Simulation summary

compound	system	method	remark	S 2p core-level binding energy shift relative to substitutional S on the Si site in charge state 0 [eV]
Si	(In_{Si}–S_{Si}) defect complex, charge +1, atom: S with 3 Si at 2.35 to 2.36 Å and 1 In at 2.73 Å, part of the defect	HSE06 ΔSCF on r2SCAN geometries	such values missed their lab check, which had only other elements; one k-point can split like atoms by about 0.3 eV; less sure, as charge may have moved towards the hole	0.89